Calculated properties

Compound & Space group & expt. & Theory & Cohesive energy by the RPA [eV per atom] \\
\hline
LiMgAs & F-43m & - & the RPA on formation and cohesion (on r2SCAN's orbitals) & 2.77 \\
Ta2MnCo3 & R-3m & - & the RPA on formation and cohesion (on r2SCAN's orbitals) & 5.38 \\
Ti2BN & P63/mmc & - & the RPA on formation and cohesion (on r2SCAN's orbitals) & 6.20 \\
YZrRe4 & P63mc & - & the RPA on formation and cohesion (on r2SCAN's orbitals) & 7.23 \\
WCo2Zn & Fm-3m & - & the RPA on formation and cohesion (on r2SCAN's orbitals) & 4.39 \\
Ba3SnO & P63/mmc & - & the RPA on formation and cohesion (on r2SCAN's orbitals) & 3.82 \\
fluorite-type cobalt disilicide & Fm-3m & cohesive energy 341.1 kcal/mol (latent heat of sublimation) & the RPA on formation and cohesion (on r2SCAN's orbitals) & 4.70 \\
Ca2AgAsSe & P-6m2 & - & the RPA on formation and cohesion (on r2SCAN's orbitals) & 3.53 \\